| formula | space group | case | method | remark | result |
|---|---|---|---|---|---|
| LuCu2 | Imma, no. 74 | - | RPBE | not checked against measurements | product ρλ of resistivity and mean free path (constant mean free path, along a) 8.40 ×10⁻¹⁶ Ω m²; product ρλ of resistivity and mean free path (constant mean free path, along b) 16.3 ×10⁻¹⁶ Ω m²; product ρλ of resistivity and mean free path (constant mean free path, along c) 15.4 ×10⁻¹⁶ Ω m²; product ρλ of resistivity and mean free path (constant mean free path, averaged over directions) 12.2 ×10⁻¹⁶ Ω m² |
| BN | F-43m, no. 216 | C_{N}–O_{N} complex, charge +1, spin 1/2, about C1 symmetry, nucleus: C with 4 B at 1.53 to 1.72 Å, part of the defect and with the most spin | DD-PBE0 on HSE06 geometries | - | isotropic ¹³C hyperfine coupling a 10.2 MHz; axial ¹³C hyperfine coupling b (A∥ = a + 2b) 41.4 MHz; net spin on the atom (in its Voronoi cell) 0.351 electrons |
| indium gallium oxide (amorphous, 1 In per 1 Ga) | - | O atom (bonded to 1 In and 2 Ga; 2.78 Å from the defect) at an O vacancy holding one H (charge +1; as H on metal; the missing O was bonded to 3 In and 1 Ga; nearest metals Ga at 1.9 Å, In at 2.3 Å, In at 2.6 Å, In at 2.7 Å and Ga at 3.6 Å) | HSE06 on r²SCAN geometries | such values missed their lab check; a learned potential made the glass | quadrupole coupling C_Q of ¹⁷O 6.55 MHz |
| amorphous In-Ga-Zn oxide (In:Ga:Zn = 2:1:2) | - | O atom (neighbours Zn at 2.05 Å (which has 4 O), In at 2.08 Å (4 O), In at 2.10 Å (6 O), In at 2.17 Å (5 O); 2.25 Å from the defect) at an O vacancy (charge +2; the missing O was bonded to 1 In and 3 Zn; nearest metals Zn at 1.9 Å, Zn at 2.4 Å, Zn at 2.4 Å, In at 2.6 Å and Zn at 3.1 Å) | r²SCAN with half a core hole | such values missed their lab check; a learned potential made the glass | shift of the onset of the O K-edge absorption (relative to the same atom without the defect) 0.33 eV; shift of the centroid of the O K-edge absorption (relative to the same atom without the defect) -0.09 eV |
| gaseous Ta((CH3)3CN)(N(CH3)2)2(SiHCl2) | - | - | ωB97X-D3(BJ) | - | dipole moment 4.56 D |
| wurtzite AlN | - | Be_{Al}–O_{N} complex, charge 0, atom: O with 3 Al at 1.84 to 1.86 Å, part of the defect | r²SCAN | - | Bader charge of O (ground state) -1.70 e |
| transition state of the gas-phase abstraction Rh(cod)Cp + F → Rh(cyclo[CH2CH2CHCHCH2CHCHCH])Cp + HF | - | doublet path; cod: 1,5-cyclooctadiene | ωB97X-D3(BJ) | - | C-H distance (breaking bond) 1.30 Å; C-H Mayer bond order (breaking bond) 0.57; F-H distance (forming bond) 1.25 Å; F-H Mayer bond order (forming bond) 0.37 |
| diffusion of the interstitial C along the coincidence interface of C54 TiSi2(001) with Si-terminated 3C-SiC(111) | - | matched at 3:7 surface cells, rotated by 10.7°, SiC strained by 1.6% and 1%, with a the shortest axis and c the longest | PBEsol | the same calculation in r2SCAN missed its lab check; an idealized interface | segregation energy from the same defect in bulk TiSi2 (negative if bound) -1.50 eV |
| amorphous-phase ZrF4 | - | ligand transfer F* + Hhfac → hfac* + HF, which hands hfac to a top Zr atom (originally bonded to 6 F), 1.39 nm² cell | rev-vdW-DF2//r²SCAN+rVV10 | not checked against measurements; one site of one small amorphous model; other bonds change too | reaction energy (from the separated reactants to the separated products) 0.23 eV; desorption energy of the gaseous product 0.53 eV |
| (001)-oriented polar orthorhombic Hf0.5Zr0.5O2 (space group Pca2_1) between short-circuited tantalum-terminated TaN(111) electrodes | - | 8 cation planes thick, ordered alloy, rock-salt TaN strained to fit the film, abrupt single-domain model, polarization counted from cubic fluorite, with 1/2 O added and 1/2 H added for each outermost cation at its top interface, polarized away from the top interface, at the interface that the polarization points toward | r²SCAN+rVV10 | not checked against measurements; an electrode reconstructed | areal density of contacts from the film's Hf to the electrode's Ta 15.1 per nm²; shortest length of contacts from the film's Hf to the electrode's Ta 2.89 Å; mean length of contacts from the film's Hf to the electrode's Ta 3.33 Å |
| polar orthorhombic (Pca21) ZrO2 with Lu on 6.25% of the cation sites and compensating vacancies on 1.56% of the O sites | - | (111) film at 0% biaxial strain, one quasi-random Zr30Lu2O63 cell, uniform polarization reversal with the polar and spacer layers swapping roles | PBEsol | the same calculation in r2SCAN+rVV10 missed its lab check; real films switch at far lower fields | intrinsic coercive field from the path's steepest slope (forward) 7.8 MV/cm; intrinsic coercive field from the path's steepest slope (backward) 6.7 MV/cm |
| Co interstitial in a-Y2O3 | - | charge 0, mean over cells' lowest sites | r²SCAN | a learned potential made the glass | Bader charge of Co 0.14 e; net spin moment 1 μB |
| reaction N2H4* → 2 NH2* on Ru(10-15) precovered with 2.4 Me-amd per nm² | - | 1.69 nm² cell, Me-amd: N,N'-dimethylacetamidinate | harmonic transition-state theory on RPBE//rev-vdW-DF2 | - | log10 of the forward rate constant in s⁻¹ (200 °C) 9.7; log10 of the forward rate constant in s⁻¹ (300 °C) 10.3; log10 of the forward rate constant in s⁻¹ (400 °C) 10.7; log10 of the backward rate constant in s⁻¹ (300 °C, per site at unit coverages) -4.7 |
| reaction Pt(CH2CHCH2)2* → Pt(CH2CHCH2)* + CH2CHCH2* on Si-terminated PtSi(011) (axes b < a < c) precovered with 17.7 Pt per nm² | - | 1.58 nm² cell | harmonic transition-state theory on r²SCAN+rVV10//rev-vdW-DF2 | the same calculation in rev-vdW-DF2 missed its lab check on clean surfaces' barriers; the surface itself rearranges; may be too fast, as any rise to the separated fragments isn't counted | log10 of the forward rate constant in s⁻¹ (200 °C) 9.7; log10 of the forward rate constant in s⁻¹ (300 °C) 10.2; log10 of the forward rate constant in s⁻¹ (400 °C) 10.6; log10 of the reaction probability per collision from the gas (300 °C) 0.0 |
| CaF2 (111) | - | reaction Ca(NMe2)2* → Ca vacancy + Ca(NMe2)2(g) at a top Ca atom (originally bonded to 7 F), 1.52 nm² cell | HSE06-D3(BJ)//r²SCAN+rVV10 | not checked against measurements; a state may be metastable | desorption energy of the etch product 5.56 eV |
| the reaction HfCpNCl* → HfNCl* + (Cp)* on Hf/N-terminated HfN(100) | - | - | harmonic transition-state theory on RPBE//rev-vdW-DF2 | the saddle has no imaginary mode on a rigid slab; close to its periodic image, so may depend on the cell's size; the barrier may be too low, as DFT didn't follow the whole path; DFT didn't follow the whole path | log10 of the forward rate constant in s⁻¹ (200 °C) -4.2; log10 of the forward rate constant in s⁻¹ (300 °C) -1.2; log10 of the forward rate constant in s⁻¹ (400 °C) 0.9; log10 of the backward rate constant in s⁻¹ (300 °C, per site at unit coverages) 3.6 |
| a regular Si-Si bond with added F near the interface of SiO2 on relaxed Si0.25Ge0.75(001) | - | 0.7 Å into the Si0.25Ge0.75 from interface 2 | r²SCAN | one site in one model; the passivant doesn't stay bonded at the defect; the defect moves or rebonds away from this site; not checked against measurements | binding energy (positive if bound) relative to a free F atom (Fermi level at the VBM of Si0.25Ge0.75) 4.14 eV; binding energy (positive if bound) relative to a free F atom (Fermi level at mid-gap of Si0.25Ge0.75) 4.38 eV; binding energy (positive if bound) relative to a free F atom (Fermi level at the CBM of Si0.25Ge0.75) 4.62 eV |
| zircon-type HfSiO4 | - | B_{Si}–F_{O} complex, charge -1, spin 1/2, about Cs symmetry, nucleus: O with 1 Si at 1.65 Å and 2 Hf at 2.08 to 2.25 Å, 2.85 Å from the atom with the most spin, mean of 2 alike | HSE06 | this charge is never the stable one | principal ¹⁷O hyperfine value (smallest in size) -42.7 MHz; principal ¹⁷O hyperfine value (middle in size) -42.8 MHz; principal ¹⁷O hyperfine value (largest in size) -62.8 MHz; core-polarization part of the isotropic ¹⁷O hyperfine coupling 4.51 MHz |
| short-circuited Mo(110)/ZrO2(001)/Mo(110) capacitor with a polar Pca2_1 film | - | 8 cation planes thick, bcc Mo strained to fit the film, abrupt single-domain model, polarization counted from cubic fluorite, with 1/2 N added for each outermost cation at its top interface, polarized toward the top interface | LDA on r²SCAN+rVV10 geometries | not checked against measurements; includes any change in the interface's reconstruction | energy change from the stoichiometric interface (relative to N2 at 0 K, uncorrected) -2.30 eV per N added |
| bare tetragonal SrTiO3(001), TiO2-ended | - | ordered monolayer of the alcohol C8H18O (R-OH → RO* + H*, R = octyl, H* on a surface anion), 3.3 molecules per nm², 1 per cell | r²SCAN+rVV10 on rev-vdW-DF2 geometries | not checked against measurements | reaction energy per molecule (from the uncoated surface and the gas, negative if favourable) -2.16 eV |
| N2H4 adsorbed on Rh(111) precovered with 9.9 CO per nm² | - | 1.01 nm² cell | RPBE//rev-vdW-DF2 | the same calculation in rev-vdW-DF2 missed its lab check on clean surfaces | adsorption energy (negative if bound) -0.43 eV; change in adsorption energy from the clean surface (positive if weaker) 0.17 eV |
| amorphous In-Zn oxide (In:Zn = 1:2) | - | O atom (bonded to 2 In and 2 Zn at 2.01 to 2.24 Å), defect-free, quenched sample 3 | LAK on r²SCAN geometries | such values missed their lab check; a learned potential made the glass | quadrupole coupling C_Q of ¹⁷O -1.38 MHz |
| Pd2Si | P-62m, no. 189 | free-standing (0001) slab, 0.19 nm thick,, 1 atomic layer, both faces Pd/Si-terminated and cut 1.75 Å above the next Pd/Si layer, 300 K, current along [1-100] | RPBE on rescaled r²SCAN geometries | not checked against measurements | ballistic conductance per width 3.12 G₀/nm; ballistic conductance per cross-sectional area 1.22 ×10¹⁵ S/m²; ratio to the bulk's ballistic conductance per area 3.45; ratio to the bulk's conductivity (at the same constant relaxation time) 4.07 |
| Ge(111), with one H on each top Ge atom | - | etch step (*Ge)GeF3 + HF(g) → *GeH + GeF4(g) (HF breaking the last Ge-Ge back bond), 1.25 nm² cell | r²SCAN+rVV10 | - | zero-point correction to the activation barrier (from the adsorbed state) -0.14 eV; zero-point correction to the transition-state energy (relative to the separated reactants) -0.08 eV; zero-point correction to the adsorption energy before reaction 0.06 eV; zero-point correction to the reaction energy (from the separated reactants to the separated products) 0.00 eV |